Formula & Space group & System & Method & Work function [eV] \\
\hline
(11$\bar{2}$0)-oriented ZnAg$_4$Mg$_2$Ba surface & R$\bar{3}$m, #166 & 11.5 Å film & DFT-r2SCAN & 3.39 \\